Calculated properties

Q: What does r2SCAN with spin-orbit coupling give for Ag3Ta7O19 in P63/m?
A: The r2SCAN spin splitting at the valence band maximum is 0.000 meV, the linear spin-splitting coefficient at the valence band maximum (r2SCAN) is 0.00 eV Å, the r2SCAN Rashba fraction of the VBM spin texture is 0.00 %, the spin splitting at the bottom of the conduction band with the r2SCAN meta-GGA is 0.000 meV and the linear spin-splitting coefficient at the conduction band minimum (r2SCAN) is 0.00 eV Å.

Q: What does r2SCAN with spin-orbit coupling give for barium yttrium gallium telluride (Ba2YGaTe5) in Cmc21?
A: The r2SCAN spin splitting at the valence band maximum is 3 meV, the linear spin-splitting coefficient at the valence band maximum (r2SCAN) is 0.17 eV Å, the r2SCAN Rashba fraction of the VBM spin texture is 100 %, the proportion of spin along one axis at the top of the valence band (r2SCAN meta-GGA) is 54 % and the overall uniaxial spin fraction at the valence band maximum in r²SCAN is 54 %.

Q: What does r2SCAN with spin-orbit coupling give for Zn2SiTe4 in I-42m?
A: The r2SCAN spin splitting at the valence band maximum is 0.000 meV, the linear spin-splitting coefficient at the valence band maximum (r2SCAN) is 0.10 eV Å, the r2SCAN Rashba fraction of the VBM spin texture is 0.00 %, the spin splitting at the bottom of the conduction band with the r2SCAN meta-GGA is 2 meV and the linear spin-splitting coefficient at the conduction band minimum (r2SCAN) is 0.09 eV Å.